{"formula": "free pair of neutral nitrogen and lanthanum atoms", "case": "pair energy minus the sum of the isolated-atom energies, lowest state found", "xc": "scalar-relativistic CCSD(T)", "remark": "not checked against measurements", "V(r = 0.5 Å) [eV]": 779.7, "V(r = 0.6 Å) [eV]": 443.6, "V(r = 0.7 Å) [eV]": 269.3, "V(r = 0.8 Å) [eV]": 168.0, "V(r = 0.9 Å) [eV]": 102.5, "V(r = 1 Å) [eV]": 59.62}
{"formula": "an isolated pair of neutral In and Tl atoms", "case": "lowest electronic state found, relative to the separate atoms", "xc": "scalar-relativistic Hartree-Fock", "remark": "not checked against measurements", "V(r = 0.9 Å) [eV]": 534.9, "V(r = 1 Å) [eV]": 343.0, "V(r = 1.1 Å) [eV]": 225.8}
{"formula": "free pair of neutral lithium and lutetium atoms", "case": "pair energy minus the sum of the isolated-atom energies, lowest state found", "xc": "scalar-relativistic Hartree-Fock", "remark": "not checked against measurements", "V(r = 1.5 Å) [eV]": 5.577, "V(r = 1.6 Å) [eV]": 4.080, "V(r = 1.8 Å) [eV]": 2.212, "V(r = 2 Å) [eV]": 1.118, "V(r = 2.2 Å) [eV]": 0.453, "V(r = 2.4 Å) [eV]": 0.086}
{"formula": "free pair of neutral niobium and iridium atoms", "case": "pair energy minus the sum of the isolated-atom energies, lowest state found", "xc": "scalar-relativistic LDA", "remark": "not checked against measurements", "V(r = 0.35 Å) [eV]": 10551.9, "V(r = 0.4 Å) [eV]": 7241.9, "V(r = 0.45 Å) [eV]": 5057.1, "V(r = 0.5 Å) [eV]": 3572.2, "V(r = 0.6 Å) [eV]": 1912.9, "V(r = 0.7 Å) [eV]": 1099.0}
{"formula": "free pair of neutral hydrogen and rhodium atoms", "case": "pair energy minus the sum of the isolated-atom energies, lowest state found", "xc": "scalar-relativistic MP2", "remark": "not checked against measurements", "V(r = 1.2 Å) [eV]": -1.530, "V(r = 1.3 Å) [eV]": -2.401}
{"formula": "free pair of neutral carbon and titanium atoms", "case": "pair energy minus the sum of the isolated-atom energies, lowest state found", "xc": "scalar-relativistic Hartree-Fock", "remark": "not checked against measurements", "V(r = 0.35 Å) [eV]": 848.7, "V(r = 0.4 Å) [eV]": 613.3, "V(r = 0.45 Å) [eV]": 457.7, "V(r = 0.5 Å) [eV]": 346.8, "V(r = 0.6 Å) [eV]": 197.0, "V(r = 0.7 Å) [eV]": 110.0}
{"formula": "an isolated pair of neutral Zr and Sn atoms", "case": "lowest electronic state found, relative to the separate atoms", "xc": "scalar-relativistic PBE0", "remark": "not checked against measurements", "V(r = 2.2 Å) [eV]": -0.483, "V(r = 2.4 Å) [eV]": -1.604}
{"formula": "an isolated pair of neutral Be and Rh atoms", "case": "lowest electronic state found, relative to the separate atoms", "xc": "scalar-relativistic Hartree-Fock", "remark": "not checked against measurements", "V(r = 1.5 Å) [eV]": 2.212, "V(r = 1.6 Å) [eV]": 1.117}
{"formula": "free pair of neutral iron and cesium atoms", "case": "pair energy minus the sum of the isolated-atom energies, lowest state found", "xc": "scalar-relativistic LDA", "remark": "not checked against measurements", "V(r = 0.7 Å) [eV]": 661.9, "V(r = 0.8 Å) [eV]": 405.5, "V(r = 0.9 Å) [eV]": 247.2, "V(r = 1 Å) [eV]": 150.8, "V(r = 1.1 Å) [eV]": 94.34, "V(r = 1.2 Å) [eV]": 60.84}
{"formula": "free pair of neutral molybdenum and lutetium atoms", "case": "pair energy minus the sum of the isolated-atom energies, lowest state found", "xc": "scalar-relativistic LDA", "remark": "not checked against measurements", "V(r = 1.4 Å) [eV]": 25.93, "V(r = 1.5 Å) [eV]": 14.24, "V(r = 1.6 Å) [eV]": 7.136, "V(r = 1.8 Å) [eV]": 0.204, "V(r = 2 Å) [eV]": -2.186, "V(r = 2.2 Å) [eV]": -2.773}
{"formula": "an isolated pair of neutral Rb and Au atoms", "case": "lowest electronic state found, relative to the separate atoms", "xc": "scalar-relativistic MP2", "remark": "not checked against measurements", "V(r = 0.5 Å) [eV]": 3429.7, "V(r = 0.6 Å) [eV]": 1838.6, "V(r = 0.7 Å) [eV]": 1069.7, "V(r = 0.8 Å) [eV]": 647.7, "V(r = 0.9 Å) [eV]": 396.8, "V(r = 1 Å) [eV]": 246.1}
{"formula": "an isolated pair of neutral Si and Pb atoms", "case": "lowest electronic state found, relative to the separate atoms", "xc": "scalar-relativistic LDA", "remark": "not checked against measurements", "V(r = 0.25 Å) [eV]": 10658.6, "V(r = 0.3 Å) [eV]": 6847.9, "V(r = 0.35 Å) [eV]": 4626.5, "V(r = 0.4 Å) [eV]": 3232.2, "V(r = 0.45 Å) [eV]": 2306.4, "V(r = 0.5 Å) [eV]": 1679.4}
{"formula": "an isolated pair of neutral Mg atoms", "case": "lowest electronic state found, relative to the separate atoms", "xc": "scalar-relativistic ωB97M-V", "remark": "not checked against measurements", "V(r = 0.1 Å) [eV]": 10774.5, "V(r = 0.125 Å) [eV]": 7569.6, "V(r = 0.15 Å) [eV]": 5598.8, "V(r = 0.2 Å) [eV]": 3347.9, "V(r = 0.25 Å) [eV]": 2126.8, "V(r = 0.3 Å) [eV]": 1409.5}
{"formula": "Pt + Pt system (two neutral atoms in free space)", "case": "pair energy minus the sum of the isolated-atom energies, lowest state found", "xc": "scalar-relativistic LDA", "remark": "not checked against measurements", "V(r = 0.45 Å) [eV]": 7945.5, "V(r = 0.5 Å) [eV]": 5514.9, "V(r = 0.6 Å) [eV]": 2832.9, "V(r = 0.7 Å) [eV]": 1569.4, "V(r = 0.8 Å) [eV]": 905.1, "V(r = 0.9 Å) [eV]": 536.5}
{"formula": "free pair of neutral neon and gallium atoms", "case": "pair energy minus the sum of the isolated-atom energies, lowest state found", "xc": "scalar-relativistic ωB97M-V", "remark": "not checked against measurements", "V(r = 0.45 Å) [eV]": 843.0, "V(r = 0.5 Å) [eV]": 619.0, "V(r = 0.6 Å) [eV]": 355.4, "V(r = 0.7 Å) [eV]": 218.3, "V(r = 0.8 Å) [eV]": 134.9, "V(r = 0.9 Å) [eV]": 81.38}
{"formula": "free pair of neutral helium and barium atoms", "case": "pair energy minus the sum of the isolated-atom energies, lowest state found", "xc": "scalar-relativistic PBE0", "remark": "not checked against measurements", "V(r = 0.8 Å) [eV]": 70.00, "V(r = 0.9 Å) [eV]": 46.87, "V(r = 1 Å) [eV]": 32.42, "V(r = 1.1 Å) [eV]": 22.98, "V(r = 1.2 Å) [eV]": 16.52, "V(r = 1.3 Å) [eV]": 11.93}